Computed values

formula, system, functional, average Bader charge of 2 Sc atoms 3.1 Å from the defect center [e], "Sc Bader charge (one atom, 3.2 Å from the defect center) [e]", "O Bader charge (one atom, 3.2 Å from the defect center) [e]", "O Bader charge (one atom, 3.4 Å from the defect center) [e]", "O Bader charge (one atom, 3.9 Å from the defect center) [e]", "O Bader charge (one atom, 4.2 Å from the defect center) [e]"
C-type O3Sc2, "nearest-neighbor F_{O}–N_{O} pair, charge state 0", DFT-r2SCAN, 2.04, 2.03, -1.37, -1.37, -1.38, -1.38